Simulation summary

Calculations on trigonal NdGeTaO₆ (P312, No. 149) with r2SCANh (remark: 4f moments left out) yield a net spin moment of 0.00 Bohr magnetons per atom.